Simulation summary

| Formula | Symmetry | Case | Theory | Remark | Result |
|---|---|---|---|---|---|
| AuTi | - | film with its surfaces parallel to the (100) planes, ≈14 Å thick, Au → Pt substitution at the outermost Au sites | HSE12s | - | calculated E_g 0.00 eV |
| FeKSSe | P2 | - | DFT (LDA) | - | maximum atom-resolved spin moment 3.111 μB |
| Zr4IrGa | I422 | (100) surface, 6.6 Å film | DFT-PBEsol | - | work function φ 3.54 eV |
| BaSr2Cu | - | (11-20) film, about 9 Å thick (on the ordered crystal's own axes), with K for the outermost Ba | DFT-HSE06 | - | work function φ 2.39 eV |
| Pd6Zn2B | - | (111) film, about 9 Å thick (on the ordered crystal's own axes), with Rh for the outermost Pd | DFT-HSE06 | - | work function φ 4.74 eV |
| Heusler NbCo2Al | Fm-3m | neutral H interstitial, 32-atom cell, from the pure elements | DFT (LDA) | doubtful: it includes the strain energy of another functional's geometry | E_f 0.00 eV |
| Cd2Hg2SSe3 | R3m | neutral Se vacancy (next to 1 Cd and 3 Hg), 32-atom cell, from the pure elements | DFT-PBEsol | - | E_f 2.13 eV |
| Cd2Zn2SSe3 | P3m1 | Bi substituting for Se (next to 4 Zn), 1 in 12 | DFT-PBEsol | doubtful: the moment doesn't fit the electron count, so bands are partly filled on this k-mesh | total spin magnetic moment of the cell 0.556 μB; maximum atom-resolved spin moment 0.123 μB |
| WNbHf2C4 | C2/m | - | DFT-r2SCAN | - | formation energy -0.75 eV/atom |
| Sn2RhIrMg4 | P-6m2 | - | DFT-HSE06 | - | N(E) within ~0.4 eV of E_F 0.329 states/eV per atom |
| Zn2PbCs2S4 | C2/m | - | PBEsol+D3(BJ) | - | conduction-band effective mass 0.48 m_e |
| KF | Pm-3m | (110) surface, 11.2 Å film | LAK | doubtful: it includes the strain energy of another functional's geometry | surface energy σ 0.45 J/m2 |
| Heusler FeCo2Si | - | - | PBEsol+DMFT | - | largest screened d-shell local moment in the paramagnetic phase 2.496 μB; maximum short-time (τ = 0) d-shell moment 2.706 μB |
| K2Sb2STeSe2 | P1 | - | DFT-HSE06 | - | formation energy -0.72 eV/atom |
| In8AgCa2 | P4/mmm | - | r²SCAN+SOC | - | N(E) within ~0.4 eV of E_F 0.413 states/eV per atom |
| fergusonite TaYO4 | C2/c | scandium atom occupying a tantalum lattice site (Sc_{Ta}), 1/4 substitution | DFT-r2SCAN | - | substitution energy 4.03 eV |
| NbHf6C7 | R-3m | neutral hafnium monovacancy (V_{Hf}) (site 1 of 3), supercell of 42 atoms | DFT-r2SCAN | - | average outward movement of the atoms coordinating the defect site 0.116 Å; maximum change in position of a host atom 0.122 Å |
| ZrTa2SiC4 | P3m1 | - | r²SCAN-L | doubtful: it includes the strain energy of another functional's geometry | formation energy -0.11 eV/atom |
| Pt2BiSb | P-6m2 | neutral Pt interstitial, 32-atom cell, from the pure elements | MS-PBEl | doubtful: it includes the strain energy of another functional's geometry | E_f 1.00 eV |
| Nb2VMo | Fm-3m | (110) surface, 6.7 Å film | DFT-PBEsol | - | calculated E_g 0.00 eV |
| Zn3MgO4 | P2_1/m | neutral zinc monovacancy (V_{Zn}) (site 1 of 3), 32-atom cell, chemical potentials of the pure elements | DFT-r2SCAN | - | E_f 4.98 eV |
| TiZrSi | - | film with its surfaces parallel to the (001) planes, slab thickness of about 7 Å, indexed in the ordered cell, Zr atoms nearest the surface replaced with V | PBEsol+SOC | - | magnetic moment per atom 0.08 μ_B/atom |
| Mg2YPt9 | P4/mmm | In substituting for Mg, 1 in 4 | TM | - | N(E) within ~0.4 eV of E_F 0.736 states/eV per atom |
| Ni2Cr (001) surface | I4/mmm | film thickness 10.7 Å | DFT-HSE06 | - | work function φ 4.25 eV |
| HfNb6AlC4 | P-6m2 | neutral Nb vacancy (site 3 of 3), 48-atom cell | DFT-PBEsol | - | N(E) within ~0.4 eV of E_F 0.497 states/eV per atom |
| Pt2NiCu3 | - | (001) film, about 11 Å thick (on the ordered crystal's own axes), with Fe for the outermost Cu | DFT-PBEsol | - | magnetic moment per atom 0.67 μ_B/atom |
| Au2AgZn | R-3m | (11-20) surface, 13.1 Å film | SG4 | - | N(E) within ~0.2 eV of E_F 0.287 states/eV per atom |
| Cu2Pd5Hf (100) surface | I4/mmm | film thickness 6.0 Å | DFT-r2SCAN | - | N(E) within ~0.2 eV of E_F 0.455 states/eV per atom |
| Al5Ni2CoRu2 | P4mm | neutral nickel monovacancy (V_{Ni}) (14-fold site), supercell of 40 atoms | DFT-r2SCAN | - | average outward movement of the atoms coordinating the defect site -0.010 Å; maximum change in position of a host atom 0.046 Å |
| Pt2Co | I4/mmm | - | r²SCAN+rVV10 | - | magnetic moment per atom 0.91 μ_B/atom |
| PdLa2As2 | P6_3/mmc | nickel atom occupying a palladium lattice site (Ni_{Pd}), 1/6 substitution | MACE-MPA-0 (machine-learned potential) | - | substitution energy 0.57 eV |
| Al6CuRh5 (001) surface | Immm | film thickness 12.8 Å | DFT-r2SCAN | - | average nearest-neighbor distance 2.524 Å; height difference between the highest and lowest nuclei in the film 10.82 Å; shortest interatomic contact 2.450 Å |